revPBE run on monoclinic SnPbAg2S4 (#12) finished: density of states within about 0.2 eV of the Fermi level = 0.230 states/eV per atom
MS2 run on trigonal HgNiAsBr (#156) finished: density of states within about 0.2 eV of the Fermi level = 0.314 states/eV per atom, mean Fermi velocity = 5.747 10⁵ m/s
LDA run on rhombohedral NiPd (#166), in the CoNi lattice finished: density of states within about 0.2 eV of the Fermi level = 1.478 states/eV per atom, mean Fermi velocity = 3.392 10⁵ m/s, spin polarisation near the Fermi level = -53.73 %, largest spin moment on one atom = 0.663 μB
PBE run on CaF2-type CoSi2 finished: density of states within about 0.2 eV of the Fermi level = 0.356 states/eV per atom, mean Fermi velocity = 7.241 10⁵ m/s, shear modulus (Hill average) = 64.51 GPa, Young's modulus (Hill average) = 172.7 GPa, elastic constant C11 = 236.7 GPa, elastic constant C12 = 148.7 GPa [lab value: Young's modulus 160 GPa, C11 225 GPa (single crystal, 298 K, ultrasonic), C12 138 GPa (single crystal, 298 K, ultrasonic)]
r2SCAN run on rhombohedral Co3RuSi4 (#146) finished: density of states within about 0.2 eV of the Fermi level = 0.379 states/eV per atom, spin polarisation near the Fermi level = -64.24 %, largest spin moment on one atom = 0.412 μB
WC run on RuPd2Co3Si3 (Amm2) finished: density of states within about 0.2 eV of the Fermi level = 0.872 states/eV per atom, spin polarisation near the Fermi level = -31.95 %, largest spin moment on one atom = 0.847 μB
PBE run on HfZrTiN3 (Imm2), -3% biaxial strain in the (001) plane, other dimensions held finished: density of states within about 0.2 eV of the Fermi level = 0.368 states/eV per atom, energy relative to the unstrained cell = 42.87 meV/atom, mean in-plane stress, positive in tension = -21.66 GPa
PBEsol run on cubic AuLi2Sb (#216), +2.4% uniaxial deformation along [111], cell otherwise fixed finished: density of states within about 0.2 eV of the Fermi level = 0.086 states/eV per atom, energy relative to the unstrained cell = 3.496 meV/atom, uniaxial stress, positive in tension = 2.829 GPa
r2SCAN run on hexagonal MnAuP (#189) finished: density of states within about 0.2 eV of the Fermi level = 0.581 states/eV per atom, spin polarisation near the Fermi level = -22.35 %, largest spin moment on one atom = 4.041 μB
WC run on cubic Fe2AlSi (#225) finished: density of states within about 0.2 eV of the Fermi level = 0.762 states/eV per atom, mean Fermi velocity = 3.261 10⁵ m/s
RPBE run on hexagonal Li6CSe (#187) finished: density of states within about 0.2 eV of the Fermi level = 0.099 states/eV per atom
PBEsol run on orthorhombic Co3Fe (#47), ε_[010] = -2%, uniaxial finished: density of states within about 0.2 eV of the Fermi level = 1.021 states/eV per atom, mean Fermi velocity = 2.985 10⁵ m/s, spin polarisation near the Fermi level = -54.39 %, largest spin moment on one atom = 2.441 μB, energy relative to the unstrained cell = 1.942 meV/atom, uniaxial stress, positive in tension = -2.658 GPa
rSCAN run on orthorhombic VNbTa2Si4 (#47) finished: density of states within about 0.2 eV of the Fermi level = 0.487 states/eV per atom
PBE run on tetragonal GaSb (#119) finished: density of states within about 0.2 eV of the Fermi level = 0.417 states/eV per atom, mean Fermi velocity = 11.48 10⁵ m/s
PBE run on tetragonal ZnNiLa2Sb4 (#115), at a pressure of 2 GPa finished: density of states within about 0.2 eV of the Fermi level = 0.334 states/eV per atom
PBE run on TcN (Pm-3m) finished: density of states within about 0.2 eV of the Fermi level = 0.661 states/eV per atom, shear modulus (Hill average) = 164.6 GPa, Young's modulus (Hill average) = 423.0 GPa, energy relative to the NiAs type structure = -141.5 meV/atom, Poisson's ratio (Hill average) = 0.285, longitudinal speed of sound in a polycrystal = 8.018 km/s